With r2SCAN meta-GGA, we obtain for the (0001) surface of TaSn2 (space group P6222) (4.9 Å film) a work function of 4.18 eV.
Calculations on the (311) cubic La2NiGa6 surface (space group Fm-3m) (10.6 Å slab) with DFT-LDA yield a work function of 3.87 eV.
With HSE06 hybrid DFT, we obtain for the (110) orthorhombic Co2Ni2GeSi3 surface (space group Fmm2) (6.6 Å slab) (remark: doubtful) a work function of 4.75 eV.
With AM05, we obtain for arsenic substituting for tellurium (site 4 of 4) in a sheet of ZrTiSe2Te2 (1 in every 12 substituted) a work function of 5.22 eV.